{"compound": "Pb3Cu2Si2S8", "space_group": "C2", "system": "(001) surface, against: CdTe", "method": "band alignment (HSE06, as a correction to r²SCAN+rVV10)", "barrier for electrons from CdTe by HSE06 at the most stable face [eV]": 1.1, "barrier for holes from CdTe by HSE06 at the most stable face [eV]": -0.6, "limiting barrier from CdTe by HSE06 [eV]": -0.60}
{"compound": "rhombohedral PbGeO₃ (0001) surface", "space_group": "R3̄", "system": "against: CdTe", "method": "band alignment (HSE06, as a correction to r²SCAN+rVV10)", "barrier for electrons from CdTe by HSE06 at the most stable face [eV]": 2.84, "barrier for holes from CdTe by HSE06 at the most stable face [eV]": -0.45, "limiting barrier from CdTe by HSE06 [eV]": -0.45}